Calculated properties

At the HSE level, a (11-1) slab of baddeleyite-type TaON (O termination above N, from the bulk band edges) shows a conduction band minimum below the vacuum level of 4.20 eV.

At the r²SCAN level, a (100) slab of RuSbAs (Pmn2_1, No. 31) (RuSbAs termination above RuSbAs, from the bulk band edges) shows a conduction band minimum below the vacuum level of 4.30 eV.

According to HSE, the (10-1) surface of SnRuTe (P21/c) (ending in Sn over Te, from the bulk band edges) has a conduction band minimum below the vacuum level of 4.06 eV.

At the HSE level, a (110) slab of AgGaTeSe (I2_12_12_1, No. 24) (Se termination above AgGa, from the bulk band edges) shows a conduction band minimum below the vacuum level of 4.46 eV.

According to HSE, the (10-1) surface of Ba2CaUO6 (P21/c) (ending in O over O, from the bulk band edges) has a conduction band minimum below the vacuum level of 2.44 eV.

According to HSE, a (010) slab of Pb4Zr3TiO12 (Pm, No. 6) (a half layer of O termination above PbTiO, from the bulk band edges) has a conduction band minimum below the vacuum level of 2.97 eV.

At the r²SCAN level, a (010) slab of Ca2P2S6 (P2_1/c, No. 14) (a half layer of S termination above a half layer of S and CaP, from the bulk band edges) shows a conduction band minimum below the vacuum level of 3.09 eV.

At the r²SCAN level, a (01-11) slab of La6Ti3S14 (P3, No. 143) (LaS termination above LaS and S, from the bulk band edges) shows a conduction band minimum below the vacuum level of 2.49 eV.

According to r²SCAN, a (101) slab of LaY(AsO4)2 (I-4, No. 82) (La termination above O, from the bulk band edges) has a conduction band minimum below the vacuum level of 0.53 eV.

At the HSE level, a (101) slab of KTlBr4 (Pnna, No. 52) (Br termination above Tl, Br, Br, Br and K, from the bulk band edges) shows a conduction band minimum below the vacuum level of 5.77 eV.

According to HSE, a (11-20) slab of Sr6CaSn(BO3)6 (R-3, No. 148) (O termination above a half layer of Sr and Sr, from the bulk band edges) has a conduction band minimum below the vacuum level of -0.65 eV.

At the r2SCAN+rVV10 level, a (130) slab of C10H8N6Se2Zn (Cmce, No. 64) (H termination above HSe, 2 C (out of C4H2N), N, C, CH (out of C4H2N), H, N, Zn, HSe, C3HN (out of C4H2N), N, C, N, C3H2N (out of C4H2N), Se (out of HSe), H, N, Zn, N and HSe, from the bulk band edges) shows a conduction band minimum below the vacuum level of 3.72 eV.

According to r²SCAN, a (110) slab of ZnSn2O5 (Cmcm, No. 63) (2 O termination above O, from the bulk band edges) has a conduction band minimum below the vacuum level of 5.04 eV.

According to r²SCAN, a (10-10) slab of Y6MnSi2S14 (P3, No. 143) (a half layer of Mn termination above S, from the bulk band edges) has a conduction band minimum below the vacuum level of 3.12 eV.

According to r²SCAN, a (100) slab of V5S8 (C2/m, No. 12) (VS2 termination above VS2, from the bulk band edges) has a conduction band minimum below the vacuum level of 5.40 eV.

At the HSE level, a (221) slab of Sc2CrF8 (C2/m, No. 12) (F (out of CrF2) termination above 2 F, Sc (out of ScF) and ScF, from the bulk band edges) shows a conduction band minimum below the vacuum level of 2.60 eV.